HSE06 on r2SCAN geometries predicts that P63mc AlN containing 1.3×10²¹ cm⁻³ of As_N substitutional defects (2.78% of N sites) (periodic array of neutral dopants, at the undoped r2SCAN lattice, no spin-orbit coupling) (remark: not checked against measurements; the valence band edge is ill-defined) has a calculated band centre of the As p gap band above the VBM of 0.89 eV, a calculated minimum energy of the As p in-gap band above the VBM of 0.59 eV, a calculated upper edge of the As p gap level relative to the VBM of 1.19 eV, a filling fraction of the gap level with As p character of 100 % and an As share of the in-gap As p level of 39 %.